Relaxed structures from a DFT study of interstitial Be at the threading edge (a-type) dislocation in AlN (P63mc)

They can include metastable forms and reference structures, such as a clean host or a free molecule. Learned potentials proposed many of the starting structures, and made any amorphous part.

The defect in the dipole's cell (Al340BeN340, charge +2), relaxed in r2SCAN:
681
Lattice="26.4386 0 -0.0002 1.6211 26.9622 -0.0001 0 0 9.9566" pbc="T T T"
Al 22.227 16.15 0.003
Al 18.063 19.367 0.001
N 8.992 9.064 1.814
N 23.607 18.942 1.842
N 20.928 19.143 1.821
N 19.955 21.935 1.845
N 22.16 0.138 1.905
N 18.891 0.184 1.903
N 25.469 0.251 1.9
N 2.357 0.425 1.896
N 15.563 0.383 1.898
N 5.674 0.599 1.896
N 12.244 0.587 1.897
N 8.96 0.677 1.897
N 20.549 2.816 1.895
N 23.782 2.82 1.895
N 0.619 2.927 1.895
N 17.304 2.906 1.896
N 3.936 3.099 1.895
N 13.998 3.093 1.896
N 7.295 3.309 1.897
N 10.643 3.313 1.898
N 18.996 5.521 1.891
N 22.173 5.475 1.889
N 25.359 5.511 1.89
N 2.147 5.635 1.893
N 15.791 5.649 1.895
N 5.443 5.853 1.901
N 12.504 5.875 1.901
N 8.988 6.252 1.928
N 20.657 8.189 1.881
N 23.72 8.175 1.88
N 17.618 8.297 1.881
N 26.775 8.26 1.879
N 3.34 8.447 1.875
N 14.636 8.487 1.877
N 6.221 8.738 1.851
N 11.768 8.768 1.85
N 22.199 10.878 1.874
N 25.185 10.921 1.873
N 19.222 10.968 1.876
N 1.696 11.1 1.873
N 16.289 11.167 1.877
N 4.6 11.357 1.867
N 13.387 11.397 1.868
N 7.494 11.616 1.851
N 10.489 11.628 1.851
N 20.734 13.618 1.871
N 23.684 13.577 1.867
N 26.608 13.751 1.871
N 17.831 13.851 1.879
N 3.071 14.008 1.873
N 14.917 14.064 1.876
N 5.997 14.228 1.866
N 8.992 14.31 1.863
N 11.988 14.252 1.867
N 22.215 16.227 1.862
N 25.108 16.371 1.865
N 19.36 16.518 1.88
N 1.547 16.666 1.878
N 16.446 16.74 1.884
N 4.487 16.87 1.874
N 13.497 16.906 1.876
N 7.481 16.979 1.871
N 10.499 16.991 1.872
N 26.388 19.312 1.885
N 18.05 19.404 1.894
N 2.898 19.507 1.879
N 5.92 19.629 1.878
N 15.07 19.56 1.884
N 8.979 19.68 1.878
N 12.039 19.656 1.88
N 24.252 21.835 1.881
N 27.465 22.066 1.885
N 4.204 22.217 1.888
N 16.808 22.167 1.886
N 7.376 22.316 1.887
N 10.534 22.34 1.887
N 13.678 22.287 1.889
N 22.128 24.379 1.923
N 25.52 24.532 1.911
N 18.737 24.636 1.904
N 2.419 24.728 1.898
N 5.703 24.886 1.894
N 15.422 24.853 1.897
N 8.949 24.978 1.893
N 12.177 24.968 1.894
Be 20.648 20.605 2.051
Al 18.913 2.014 2.475
Al 22.165 1.963 2.475
Al 25.443 2.055 2.476
Al 2.313 2.218 2.475
Al 15.612 2.193 2.474
Al 5.645 2.402 2.474
Al 12.282 2.397 2.474
Al 8.966 2.493 2.474
Al 20.575 4.623 2.475
Al 23.773 4.625 2.475
Al 0.561 4.722 2.476
Al 17.366 4.713 2.475
Al 3.835 4.886 2.478
Al 14.103 4.89 2.476
Al 7.189 5.097 2.499
Al 10.742 5.11 2.493
Al 19.102 7.32 2.478
Al 22.185 7.271 2.477
Al 25.277 7.306 2.478
Al 1.91 7.425 2.479
Al 16.052 7.445 2.479
Al 4.912 7.618 2.481
Al 13.068 7.641 2.48
Al 7.744 7.927 2.485
Al 10.254 7.946 2.487
Al 20.686 9.976 2.478
Al 23.707 9.96 2.477
Al 26.715 10.05 2.476
Al 17.694 10.091 2.478
Al 3.234 10.241 2.474
Al 14.754 10.286 2.474
Al 6.134 10.512 2.469
Al 11.857 10.54 2.469
Al 8.994 10.761 2.466
Al 22.202 12.646 2.478
Al 19.221 12.745 2.479
Al 25.195 12.694 2.476
Al 1.697 12.887 2.474
Al 16.303 12.96 2.476
Al 4.603 13.142 2.471
Al 13.391 13.18 2.473
Al 7.514 13.363 2.472
Al 10.474 13.375 2.472
Al 23.707 15.324 2.479
Al 20.717 15.368 2.484
Al 26.634 15.522 2.476
Al 17.825 15.632 2.48
Al 3.084 15.796 2.475
Al 14.912 15.849 2.478
Al 6.014 15.998 2.474
Al 11.971 16.021 2.475
Al 8.991 16.076 2.473
Al 22.225 17.934 2.482
Al 25.114 18.114 2.48
Al 19.382 18.269 2.491
Al 1.501 18.453 2.48
Al 16.485 18.522 2.486
Al 4.448 18.651 2.475
Al 13.517 18.686 2.477
Al 7.462 18.757 2.473
Al 10.498 18.768 2.474
Al 26.017 21.073 2.474
Al 18.231 21.173 2.493
Al 2.678 21.28 2.473
Al 15.185 21.342 2.477
Al 5.821 21.41 2.472
Al 12.082 21.44 2.474
Al 8.959 21.464 2.472
Al 23.91 23.626 2.486
Al 20.362 23.731 2.477
Al 27.263 23.843 2.476
Al 4.107 24.002 2.473
Al 17 23.955 2.476
Al 7.346 24.105 2.472
Al 10.554 24.132 2.473
Al 13.758 24.079 2.474
Al 22.143 26.26 2.477
Al 25.469 26.344 2.478
Al 2.36 26.518 2.476
Al 18.802 26.459 2.472
Al 5.672 26.68 2.473
Al 15.474 26.656 2.474
Al 8.949 26.778 2.472
Al 12.199 26.771 2.473
Al 23.271 20.524 2.632
N 7.712 7.838 4.338
N 10.285 7.849 4.338
N 6.139 10.485 4.349
N 11.856 10.512 4.349
N 8.997 10.731 4.323
N 7.524 13.345 4.347
N 10.47 13.357 4.347
N 22.213 17.886 4.333
N 25.07 18.124 4.349
N 18.912 2.026 4.386
N 22.164 1.974 4.387
N 25.441 2.074 4.385
N 2.312 2.243 4.385
N 15.612 2.214 4.384
N 5.65 2.427 4.388
N 12.283 2.416 4.388
N 8.969 2.512 4.388
N 20.576 4.631 4.379
N 23.772 4.636 4.379
N 0.557 4.738 4.379
N 17.371 4.724 4.38
N 3.83 4.907 4.383
N 14.11 4.907 4.383
N 7.21 5.131 4.391
N 10.736 5.136 4.39
N 19.108 7.317 4.37
N 22.185 7.272 4.37
N 25.271 7.307 4.369
N 1.895 7.419 4.366
N 16.068 7.434 4.367
N 4.881 7.594 4.359
N 13.102 7.614 4.359
N 20.683 9.971 4.366
N 23.707 9.957 4.364
N 26.72 10.04 4.363
N 17.689 10.078 4.366
N 3.24 10.224 4.361
N 14.753 10.267 4.364
N 22.198 12.642 4.362
N 19.207 12.733 4.364
N 25.205 12.683 4.359
N 1.711 12.872 4.361
N 16.295 12.947 4.367
N 4.617 13.122 4.358
N 13.382 13.162 4.36
N 23.715 15.309 4.351
N 20.699 15.357 4.359
N 26.638 15.515 4.361
N 17.829 15.635 4.37
N 3.092 15.78 4.363
N 14.912 15.838 4.368
N 6.021 15.986 4.358
N 11.969 16.009 4.36
N 8.993 16.066 4.357
N 19.454 18.323 4.373
N 1.475 18.44 4.369
N 16.525 18.522 4.377
N 4.438 18.644 4.368
N 13.533 18.681 4.371
N 7.461 18.754 4.366
N 10.503 18.765 4.367
N 22.798 20.578 4.398
N 25.871 21.063 4.399
N 18.384 21.175 4.382
N 2.631 21.283 4.387
N 15.235 21.341 4.383
N 5.807 21.416 4.379
N 12.1 21.443 4.378
N 8.961 21.47 4.376
N 23.868 23.615 4.412
N 20.357 23.715 4.381
N 27.236 23.847 4.394
N 17.026 23.95 4.393
N 4.096 24.017 4.386
N 7.346 24.12 4.382
N 10.561 24.143 4.382
N 13.775 24.085 4.385
N 22.136 26.26 4.397
N 25.459 26.355 4.394
N 2.353 26.539 4.388
N 18.802 26.483 4.383
N 5.672 26.704 4.386
N 15.481 26.669 4.388
N 8.953 26.797 4.385
N 12.204 26.786 4.386
Al 5.432 5.864 4.937
Al 12.514 5.885 4.935
Al 8.985 6.311 4.857
Al 8.994 9.004 4.936
Al 18.889 0.232 4.966
Al 22.17 0.176 4.966
Al 25.478 0.286 4.967
Al 15.548 0.432 4.964
Al 2.362 0.458 4.965
Al 5.676 0.626 4.961
Al 12.235 0.616 4.962
Al 8.957 0.7 4.96
Al 20.552 2.844 4.963
Al 23.788 2.848 4.962
Al 17.301 2.939 4.96
Al 0.623 2.957 4.961
Al 3.937 3.129 4.958
Al 13.992 3.127 4.957
Al 7.295 3.339 4.952
Al 10.639 3.342 4.951
Al 19.001 5.534 4.959
Al 22.176 5.488 4.961
Al 25.359 5.525 4.959
Al 2.141 5.649 4.954
Al 15.798 5.662 4.953
Al 20.658 8.185 4.964
Al 23.722 8.172 4.963
Al 17.62 8.287 4.963
Al 26.776 8.255 4.962
Al 3.337 8.433 4.961
Al 14.64 8.469 4.961
Al 6.226 8.703 4.951
Al 11.762 8.73 4.951
Al 19.212 10.947 4.967
Al 22.199 10.862 4.967
Al 25.196 10.905 4.966
Al 1.71 11.08 4.963
Al 16.276 11.142 4.964
Al 4.616 11.331 4.958
Al 13.372 11.369 4.96
Al 7.507 11.584 4.955
Al 10.477 11.597 4.956
Al 23.697 13.548 4.97
Al 20.723 13.586 4.973
Al 26.628 13.727 4.966
Al 17.814 13.821 4.969
Al 3.094 13.981 4.962
Al 14.896 14.035 4.965
Al 6.015 14.204 4.96
Al 11.971 14.227 4.962
Al 8.992 14.291 4.958
Al 22.223 16.164 4.968
Al 25.12 16.347 4.974
Al 19.355 16.477 4.983
Al 1.566 16.637 4.968
Al 16.428 16.71 4.975
Al 4.5 16.85 4.966
Al 13.481 16.884 4.969
Al 7.485 16.966 4.963
Al 10.492 16.976 4.964
Al 23.574 18.918 5.003
Al 26.369 19.28 4.98
Al 18.059 19.373 4.996
Al 2.888 19.49 4.973
Al 15.069 19.541 4.978
Al 5.916 19.622 4.968
Al 12.036 19.648 4.969
Al 8.976 19.676 4.966
Al 24.137 21.826 5.029
Al 27.422 22.064 4.983
Al 4.193 22.227 4.97
Al 16.813 22.174 4.995
Al 7.373 22.325 4.966
Al 10.532 22.347 4.966
Al 13.68 22.292 4.972
Al 22.148 24.444 4.978
Al 25.526 24.561 4.976
Al 18.697 24.725 4.978
Al 2.421 24.753 4.97
Al 5.705 24.909 4.966
Al 15.409 24.881 4.972
Al 8.949 24.996 4.964
Al 12.171 24.986 4.965
Al 21.01 19.013 5.077
Al 19.819 22.121 5.13
N 6.221 8.737 6.83
N 11.768 8.769 6.829
N 8.992 9.064 6.792
N 4.6 11.357 6.845
N 13.387 11.398 6.846
N 7.494 11.616 6.83
N 10.489 11.629 6.83
N 20.733 13.616 6.85
N 23.689 13.567 6.844
N 5.998 14.228 6.844
N 8.992 14.31 6.841
N 11.988 14.252 6.845
N 22.227 16.19 6.822
N 25.107 16.374 6.849
N 7.481 16.98 6.85
N 23.607 18.953 6.848
N 22.159 0.141 6.882
N 18.889 0.195 6.883
N 25.463 0.244 6.88
N 2.353 0.42 6.875
N 15.56 0.393 6.876
N 5.673 0.597 6.875
N 12.245 0.586 6.876
N 8.96 0.676 6.876
N 20.55 2.819 6.873
N 23.782 2.821 6.873
N 0.617 2.924 6.873
N 17.303 2.909 6.875
N 3.935 3.097 6.873
N 13.996 3.096 6.874
N 7.294 3.308 6.876
N 10.643 3.313 6.876
N 18.996 5.522 6.869
N 22.174 5.475 6.867
N 25.36 5.51 6.868
N 2.147 5.634 6.872
N 15.79 5.65 6.873
N 5.443 5.853 6.879
N 12.504 5.876 6.88
N 8.988 6.252 6.906
N 20.657 8.189 6.86
N 23.72 8.174 6.859
N 17.618 8.298 6.86
N 26.776 8.259 6.858
N 3.34 8.447 6.854
N 14.636 8.488 6.855
N 22.199 10.876 6.852
N 25.187 10.918 6.851
N 19.221 10.968 6.855
N 1.696 11.1 6.852
N 16.29 11.17 6.856
N 26.608 13.751 6.85
N 17.835 13.86 6.86
N 3.072 14.008 6.851
N 14.918 14.065 6.854
N 19.377 16.545 6.868
N 1.548 16.665 6.856
N 16.449 16.742 6.861
N 4.487 16.87 6.852
N 13.499 16.905 6.855
N 10.5 16.99 6.851
N 21.033 19.195 6.906
N 26.381 19.305 6.858
N 18.068 19.4 6.867
N 2.892 19.504 6.857
N 5.917 19.628 6.857
N 15.081 19.555 6.865
N 8.98 19.68 6.857
N 12.043 19.655 6.859
N 24.07 21.776 6.927
N 19.981 21.986 6.901
N 27.401 22.041 6.883
N 16.848 22.146 6.883
N 4.187 22.212 6.87
N 7.372 22.314 6.866
N 10.537 22.338 6.866
N 13.691 22.281 6.869
N 22.12 24.404 6.899
N 25.496 24.509 6.892
N 2.407 24.716 6.878
N 18.727 24.671 6.882
N 15.428 24.848 6.878
N 5.699 24.883 6.873
N 8.949 24.976 6.871
N 12.179 24.965 6.873
Al 6.134 10.512 7.447
Al 11.858 10.541 7.447
Al 8.994 10.761 7.444
Al 4.603 13.142 7.449
Al 22.698 20.48 7.446
Al 18.382 21.171 7.443
Al 2.646 21.274 7.449
Al 5.813 21.409 7.45
Al 20.354 23.718 7.447
Al 17.017 23.945 7.449
Al 18.913 2.019 7.453
Al 22.166 1.964 7.453
Al 25.441 2.05 7.454
Al 2.311 2.215 7.453
Al 15.609 2.198 7.452
Al 5.644 2.4 7.453
Al 12.282 2.397 7.452
Al 8.966 2.492 7.452
Al 20.575 4.625 7.453
Al 23.774 4.625 7.453
Al 0.561 4.72 7.454
Al 17.366 4.716 7.453
Al 3.834 4.885 7.456
Al 14.102 4.892 7.455
Al 7.188 5.096 7.477
Al 10.742 5.11 7.471
Al 19.102 7.321 7.456
Al 22.186 7.271 7.455
Al 25.277 7.306 7.456
Al 1.91 7.424 7.458
Al 16.052 7.446 7.458
Al 4.912 7.617 7.459
Al 13.068 7.642 7.458
Al 7.744 7.927 7.463
Al 10.254 7.946 7.465
Al 20.686 9.976 7.456
Al 23.707 9.96 7.455
Al 26.716 10.048 7.455
Al 17.694 10.091 7.457
Al 3.234 10.241 7.452
Al 14.755 10.288 7.453
Al 22.202 12.645 7.456
Al 19.221 12.746 7.458
Al 25.198 12.69 7.454
Al 1.698 12.888 7.452
Al 16.306 12.966 7.454
Al 13.392 13.181 7.451
Al 7.514 13.364 7.45
Al 10.475 13.375 7.451
Al 23.715 15.312 7.458
Al 20.719 15.369 7.461
Al 26.633 15.526 7.455
Al 17.839 15.652 7.46
Al 3.084 15.796 7.453
Al 14.917 15.851 7.456
Al 6.014 15.999 7.452
Al 11.973 16.021 7.453
Al 8.991 16.076 7.452
Al 22.252 17.885 7.456
Al 25.099 18.13 7.463
Al 19.464 18.347 7.463
Al 1.491 18.454 7.458
Al 16.514 18.527 7.461
Al 4.444 18.651 7.454
Al 13.525 18.686 7.455
Al 7.461 18.757 7.452
Al 10.5 18.768 7.452
Al 25.887 21.039 7.454
Al 15.215 21.338 7.453
Al 12.089 21.439 7.451
Al 8.958 21.463 7.45
Al 23.859 23.604 7.466
Al 27.241 23.827 7.456
Al 4.1 23.998 7.452
Al 7.345 24.103 7.451
Al 10.555 24.13 7.451
Al 13.764 24.075 7.452
Al 22.14 26.264 7.454
Al 25.459 26.331 7.455
Al 2.354 26.51 7.454
Al 18.798 26.472 7.451
Al 5.67 26.678 7.451
Al 15.477 26.653 7.451
Al 8.949 26.777 7.451
Al 12.2 26.769 7.451
N 19.108 7.317 9.348
N 22.185 7.272 9.348
N 25.272 7.307 9.347
N 1.896 7.419 9.344
N 16.068 7.435 9.345
N 4.881 7.594 9.337
N 13.102 7.614 9.337
N 7.712 7.838 9.316
N 10.285 7.849 9.316
N 20.682 9.97 9.344
N 23.707 9.956 9.343
N 26.72 10.038 9.341
N 17.689 10.077 9.344
N 3.24 10.223 9.339
N 14.753 10.268 9.342
N 6.139 10.485 9.327
N 11.856 10.512 9.327
N 8.997 10.731 9.301
N 22.198 12.639 9.34
N 19.207 12.732 9.343
N 25.207 12.68 9.338
N 1.712 12.872 9.34
N 16.295 12.949 9.345
N 4.617 13.122 9.336
N 13.382 13.162 9.338
N 7.524 13.345 9.325
N 10.47 13.357 9.325
N 23.717 15.299 9.334
N 20.703 15.353 9.339
N 26.64 15.514 9.339
N 17.834 15.639 9.349
N 3.093 15.78 9.342
N 14.913 15.837 9.347
N 6.021 15.986 9.337
N 11.969 16.009 9.339
N 8.993 16.066 9.335
N 22.245 17.844 9.312
N 25.079 18.122 9.335
N 19.464 18.33 9.349
N 1.476 18.441 9.348
N 4.438 18.644 9.346
N 13.532 18.68 9.349
N 7.461 18.754 9.344
N 10.503 18.765 9.345
N 18.912 2.028 9.365
N 22.165 1.975 9.366
N 25.44 2.072 9.363
N 2.311 2.243 9.362
N 15.611 2.217 9.363
N 5.649 2.427 9.366
N 12.283 2.417 9.366
N 8.969 2.512 9.367
N 20.576 4.632 9.358
N 23.772 4.636 9.357
N 0.556 4.737 9.357
N 17.371 4.724 9.359
N 3.83 4.907 9.361
N 14.11 4.908 9.361
N 7.209 5.131 9.369
N 10.736 5.136 9.368
N 16.525 18.52 9.358
N 22.618 20.547 9.383
N 25.843 21.049 9.375
N 18.366 21.164 9.367
N 2.626 21.281 9.361
N 15.228 21.339 9.36
N 5.806 21.416 9.356
N 12.098 21.443 9.355
N 8.96 21.47 9.354
N 23.847 23.611 9.393
N 20.354 23.758 9.38
N 27.229 23.846 9.371
N 4.094 24.017 9.364
N 17.029 23.953 9.372
N 7.345 24.12 9.36
N 10.561 24.143 9.36
N 13.775 24.086 9.364
N 22.137 26.267 9.379
N 25.456 26.351 9.371
N 2.352 26.537 9.365
N 18.799 26.492 9.368
N 5.671 26.703 9.364
N 15.481 26.67 9.365
N 8.953 26.797 9.363
N 12.204 26.786 9.364
Al 8.985 6.311 9.835
Al 18.89 0.234 9.942
Al 22.171 0.178 9.943
Al 25.476 0.284 9.943
Al 15.547 0.435 9.942
Al 2.361 0.457 9.942
Al 5.676 0.626 9.939
Al 12.235 0.617 9.939
Al 8.957 0.7 9.938
Al 20.553 2.844 9.941
Al 23.789 2.849 9.94
Al 17.3 2.939 9.938
Al 0.623 2.956 9.939
Al 3.937 3.129 9.936
Al 13.992 3.127 9.936
Al 7.295 3.339 9.93
Al 10.639 3.342 9.929
Al 19.001 5.534 9.937
Al 22.176 5.488 9.939
Al 25.36 5.525 9.937
Al 2.141 5.649 9.932
Al 15.798 5.662 9.932
Al 5.432 5.864 9.916
Al 12.514 5.886 9.913
Al 20.658 8.184 9.942
Al 23.722 8.172 9.941
Al 17.62 8.287 9.941
Al 26.776 8.254 9.94
Al 3.337 8.433 9.939
Al 14.64 8.469 9.939
Al 6.226 8.703 9.929
Al 11.762 8.73 9.929
Al 8.994 9.004 9.914
Al 19.212 10.946 9.945
Al 22.199 10.861 9.945
Al 25.197 10.902 9.944
Al 1.711 11.08 9.941
Al 16.277 11.143 9.941
Al 4.616 11.331 9.937
Al 13.372 11.369 9.938
Al 7.507 11.584 9.934
Al 10.477 11.597 9.934
Al 23.699 13.541 9.949
Al 20.722 13.584 9.949
Al 26.629 13.726 9.943
Al 17.815 13.823 9.944
Al 3.094 13.981 9.94
Al 14.897 14.034 9.943
Al 6.015 14.204 9.938
Al 11.971 14.227 9.94
Al 8.992 14.291 9.937
Al 25.119 16.345 9.946
Al 19.364 16.491 9.941
Al 1.566 16.638 9.945
Al 16.43 16.709 9.95
Al 4.5 16.85 9.943
Al 13.482 16.883 9.946
Al 7.485 16.966 9.941
Al 10.492 16.976 9.942
Al 23.573 18.931 9.93
Al 21.068 19.091 9.852
Al 2.888 19.491 9.949
Al 5.916 19.623 9.945
Al 12.035 19.648 9.945
Al 8.976 19.676 9.943
Al 24.096 21.794 9.916
Al 19.826 22.116 9.942
Al 27.413 22.06 9.937
Al 4.191 22.226 9.944
Al 16.806 22.172 9.942
Al 7.372 22.325 9.943
Al 10.531 22.347 9.943
Al 13.676 22.292 9.945
Al 2.419 24.752 9.946
Al 5.704 24.909 9.943
Al 15.409 24.882 9.945
Al 8.948 24.997 9.942
Al 12.17 24.987 9.943
Al 26.369 19.281 9.954
Al 15.068 19.541 9.95
Al 22.148 24.453 9.954
Al 25.52 24.556 9.951
Al 18.696 24.732 9.952
